First-principles data

* WTa2VC3 in R3m: r²SCAN+D3(BJ) D(E) averaged from about 0.2 eV below to about 0.2 eV above EF 0.400 states/eV per atom
* magnesium selenide (MgSe) in No. 160, +1.6% [1-100] uniaxial strain, lateral dimensions fixed: mBJ theoretical minimum vertical band gap 3.953 eV [measured: unstrained MgSe (zinc blende, F-43m): band gap 4.05 eV (300 K)]
* AgIn2NiBiSb in No. 5, at p = 4 GPa: r²SCAN D(E) averaged from about 0.2 eV below to about 0.2 eV above EF 0.438 states/eV per atom
* MgZnHg4Se4Te2 in Cm, at 4 GPa: PBEsol theoretical E_gap 0.00 eV
* Cs2KIrBr6 in No. 225: PBE0-1/3 theoretical E_gap 4.56 eV
* Hf4Nb4Ni3Pd in No. 107: PBEsol heat of formation -0.26 eV/atom
* BaCaGa in No. 129: r²SCAN+SOC D(E) averaged from about 0.2 eV below to about 0.2 eV above EF 0.635 states/eV per atom
* Mg2CdZnSe4 in No. 8, (001) in-plane biaxial strain of +1.6%: MACE-MPA-0 (machine-learned potential) volume 27.5 Å³/atom